Calculations on tetragonal Ti2CrB2 (P4/mbm, no. 127) with PET-OMat-S (machine-learned potential) yield a ΔHf of -0.7 eV atom⁻¹.
With DFT-PBEsol, we obtain for cubic HfMoCo4 (F-43m, no. 216) a ΔHf of -0.2 eV atom⁻¹.
With DFT-PBE, we obtain for hexagonal LaFeGe (P-62m, no. 189) (remark: doubtful: it includes the strain energy of another functional's geometry) a ΔHf of -0.3 eV atom⁻¹.
Calculations on rhombohedral PbSi4Ge5 (R3m, no. 160) with DFT-PBE yield a ΔHf of 0.1 eV atom⁻¹.
Calculations on monoclinic PdPt3Si4 (Pm, no. 6) with revPBE yield a ΔHf of -0.6 eV atom⁻¹.
Calculations on LuIn2Bi2As (P-6m2) with PBE+D3(BJ) yield a ΔHf of -0.1 eV atom⁻¹.
With DFT-PBEsol, we obtain for orthorhombic PtRuGeSi (Pmc2_1, no. 26) (remark: doubtful: it includes the strain energy of another functional's geometry) a ΔHf of -0.6 eV atom⁻¹.
With DFT (LDA), we obtain for Al2O3 (R-3) (remark: doubtful: it includes the strain energy of another functional's geometry) a ΔHf of -3.4 eV atom⁻¹. Measurements on Al2O3 (phase not stated) find a formation enthalpy of -1669.8 kJ/mol (298 K).
With DFT (LDA), we obtain for orthorhombic MgSi2O4 (Imma, no. 74) a ΔHf of -2.6 eV atom⁻¹.
With DFT-PBEsol, we obtain for monoclinic MgCd2ZnS4 (Cm, no. 8) a ΔHf of -0.8 eV atom⁻¹.
Calculations on trigonal In4Se3S (P3m1, no. 156) with PET-OMat-S+D3(BJ) (machine-learned potential) yield a ΔHf of -0.5 eV atom⁻¹.
With DFT-r2SCAN, we obtain for trigonal PbIrPAs (P3m1, no. 156) a ΔHf of -0.1 eV atom⁻¹.